Task: estimate the r2SCAN+rVV10 result for BeGeSb2 [I-42d] (at 300 K).
Answer: phonon frequency at which cumulative κ_lat reaches 50% of the total 44 1/cm and phonon frequency at which cumulative κ_lat reaches 90% of the total 98 1/cm